Computed values

Cm$_3$AsS$_5$Cl$_2$ in Cc, no. 9 was studied in r2SCAN, where its size of the spin moment μ$_S$ per curium atom with spin-orbit interaction included equals 6.54 Bohr magnetons and its net spin moment with SOC equals 6.83 μB per formula unit.
Within r²SCAN shifted to the HSE06 gap, RaSr$_3$F$_8$ in Pm$\bar{3}$m, no. 221 is found to have a zero-frequency electronic refractive index of 1.48, a clamped-ion dielectric permittivity ε(∞) of 2.20, a n at 589 nm of 1.49, an Abbe number (ν$_d$) of 100, a threshold energy for direct absorption of 1 per micrometer of 8.54 eV and a calculated onset energy in excess of the band gap E$_g$ of 0.45 eV.
AgSO$_3$F (silver fluorosulfonate) in P2$_1$, no. 4 was studied in r2SCAN, where its calculated minimum direct energy gap equals 3.08 eV.
Y$_6$CoAs$_2$ in Imm2, no. 44 was studied in r2SCAN, where its worst-axis resistivity scaling figure of merit ρ$_0$ × λ equals 85.3 ×10⁻¹⁶ Ω m² and its transport spin polarization equals 32 %.
Within r2SCAN, RbPtNp2S4 in Cmcm is found to have a calculated energy band gap of 0.00 eV.
Within r²SCAN+rVV10, MoNF$_3$ in P$\bar{1}$, no. 2 is found to have a B$_0$ of 21 GPa.
Co$_2$Pd$_2$AsP in P4mm, no. 99 was studied in r2SCAN, where its orbital-resolved DOS at E$_F$ for Co 3d (eV⁻¹ per Co atom) equals 0.26, its orbital-resolved DOS at E$_F$ for Pd 4d (eV⁻¹ per Pd atom) equals 0.17, its orbital-resolved DOS at E$_F$ for As 4s (eV⁻¹ per As atom) equals 0.049, its orbital-resolved DOS at E$_F$ for As 4p (eV⁻¹ per As atom) equals 0.16 and its orbital-resolved DOS at E$_F$ for P 3p (eV⁻¹ per P atom) equals 0.091.
CuZn2Ga8 in P4/mmm was studied in r2SCAN, where its Im ε$_{inter}$ at ħω = 3 eV equals 6.9 and its Im ε$_{inter}$ at ħω = 5 eV equals 1.9.
L10 PdHg was studied in r2SCAN, where its Im ε$_{inter}$ at ħω = 3 eV equals 8.4 and its Im ε$_{inter}$ at ħω = 5 eV equals 7.2.
Y$_3$BSe$_6$ in Cmc2$_1$, no. 36 was studied in r²SCAN+rVV10, where its per-atom electron population of the occupied Y(4d) states equals 1.8, its per-atom electron population of the occupied B(2p) states equals 2.3, its per-atom electron population of the occupied Se(4p) states equals 4.6 and its VBM-referenced center of mass of the occupied Se 4p partial DOS equals -2.19 eV.
Within r2SCAN, La$_3$NiC$_4$ in C2/m, no. 12 is found to have an average Bader volume per La atom of 22.4 Å³, an average Bader volume per Ni atom of 16.1 Å³ and an average Bader volume per C atom of 13.7 Å³.
Within r2SCAN, LaCo$_2$Cu in R$\bar{3}$m, no. 166 is found to have a worst-axis resistivity scaling figure of merit ρ$_0$ × λ of 20.3 ×10⁻¹⁶ Ω m².
FeAl$_3$ (iron trialuminide) in Cmcm, no. 63 was studied in r2SCAN, where its plasma energy ħω_p equals 2.13 eV, its root-mean-square Fermi velocity equals 3.31 ×10⁵ m/s, its resistivity–mean free path product (ρλ) equals 42.1 ×10⁻¹⁶ Ω m², its minimum plasma frequency equals 1.48 eV, its maximum plasma frequency equals 2.81 eV and its resistivity scaling figure of merit ρλ for the best axis equals 27.2 ×10⁻¹⁶ Ω m².
Within r²SCAN+rVV10, KAgIBr$_6$ in P1, no. 1 is found to have a hole effective mass along [1$\bar{1}$0] of 0.24 m_e, a m*$_h$ (27° off [110]) of 19 m_e and an effective mass of holes at 12° to the c-axis of 21 m_e.
CsReCl$_4$ in Ama2, no. 40 was studied in r²SCAN+rVV10, where its bulk modulus divided by modulus of rigidity equals 2.47, its speed of longitudinal sound waves equals 2.49 km/s, its S-wave velocity V$_S$ equals 1.28 km/s, its mean acoustic wave velocity equals 1.43 km/s, its Debye temperature (Θ$_D$) equals 139 K and its amorphous limit of the lattice thermal conductivity equals 0.30 W/mK.
Within r²SCAN shifted to the HSE06 gap, monoclinic potassium ruthenium fluoride (K₂RuF₅) in #12 is found to have an index of refraction at 589 nm along a principal axis tilted 50° from a of 1.55, an index of refraction at 589 nm for light polarized 22° from the c-axis of 1.57 and a refractive index along the b axis at 589 nm of 1.57.
Within r2SCAN, Na$_2$Zn$_3$SnP$_4$ in Cm, no. 8 is found to have a splitting of the top two valence bands of 0.06 eV.
Li$_3$HoEr$_2$Te$_6$ in C2/m, no. 12 was studied in r²SCAN+rVV10, where its splitting of the top two valence bands equals 0.00 eV.
Within r2SCAN, Ba2Cu4Te4O11Cl4 in P-1 is found to have an effective hole mass along a direction 12 degrees from the crystallographic b axis of 15 m_e.
Within r2SCAN, Y$_2$Fe$_3$Ru in P6$_3$/mmc, no. 194 is found to have an average QTAIM charge of Y of 1.46 e, an average QTAIM charge of Fe of -0.48 e and an average QTAIM charge of Ru of -1.48 e.
Au$_5$Si$_2$Te$_7$ in C2, no. 5 was studied in r²SCAN+rVV10, where its worst-axis resistivity scaling figure of merit ρ$_0$ × λ equals 75.2 ×10⁻¹⁶ Ω m².
Within r²SCAN+U, BeCr$_2$PaO$_6$ in P1, no. 1 is found to have an electron effective mass along a direction 11° from [110] of 12 m_e, an effective mass of electrons at an angle of 18° to the normal of the ab plane of 16 m_e and an electron effective mass along a direction 14° from [1$\bar{1}$0] of 30 m_e.
Sc$_3$WFe$_8$ in R3m, no. 160 was studied in r²SCAN + spin-orbit coupling, where its anisotropy constant K equals 1.97 MJ/m³, its magnetocrystalline anisotropy energy equals 0.26 meV per magnetic atom, its μ₀H_K equals 4.8 T, its dimensionless magnetic hardness (κ) equals 1.54, its theoretical maximum energy product equals 208 kJ/m³ and its spin contribution to the magnetization equals 1.02 T.
YSc$_2$Zr$_3$N$_6$ in C2/m, no. 12 was studied in r2SCAN, where its E$_{form}$ equals -2.04 eV atom⁻¹.
Within r²SCAN+rVV10, PbGeI$_4$ in C2/m, no. 12 is found to have a conduction-band mass along the layers of 0.27 m_e, a m*$_{DOS}$ (electrons) of 0.53 m_e, an effective density of states for electrons at T = 300 K of 9.7e+18 cm^-3, an energy separation between the two lowest conduction bands of 0.38 eV, a m$_h$ of 1.2 m_e and an effective hole mass in the layer plane of 1.4 m_e.
Within r2SCAN, In$_3$Ga$_2$F$_9$ in R$\bar{3}$c, no. 167 is found to have an E$_{form}$ of -2.40 eV atom⁻¹.
Sr$_2$NiIr$_3$Ge$_4$ in P$\bar{4}$m2, no. 115 was studied in r2SCAN, where its saturation magnetic polarisation J$_s$ equals 0.033 T and its spin polarization of the density of states at the Fermi level equals -3 %.
Within r2SCAN, CaSc$_4$Zn$_5$ in P4/mmm, no. 123 (remark: metallic, and in good metals electrons carry most of the heat) is found to have a bulk modulus divided by modulus of rigidity of 1.54, a speed of longitudinal sound waves of 5.29 km/s, a S-wave velocity V$_S$ of 3.12 km/s, a mean acoustic wave velocity of 3.46 km/s, a Debye temperature (Θ$_D$) of 383 K and an amorphous limit of the lattice thermal conductivity of 0.89 W/mK.
Within r²SCAN+U, CuMn$_2$Fe$_3$(PO$_4$)$_6$ in P1, no. 1 is found to have an effective hole mass along a direction 11 degrees from the crystallographic b axis of 3.2 m_e, a m$_h$* (6° from c*) of 3.7 m_e and a m*$_h$ (21° off [110]) of 19 m_e.
Within r2SCAN, CaMg$_2$Ge$_2$ in P4/nmm, no. 129 is found to have a spectral width of the indefinite-permittivity range of 1.17 eV and a mean ε2 over 800–2500 nm (interband only, no Drude term) of 7.3.
Within r2SCAN, Nb12Ga3Ge in Pmmm is found to have a minimum Nb–Nb interatomic distance of 2.55 Å, a d$_{NN}$(Nb–Ge) of 2.87 Å and a d$_{NN}$(Nb–Ga) of 2.88 Å.
Within r²SCAN+rVV10, C$_{10}$H$_{15}$N$_3$O$_8$ in P1, no. 1 is found to have a hull distance of 161 meV per atom, a cohesive energy E$_c$ of 4.73 eV atom⁻¹ and a mass density of 1.70 g/cc.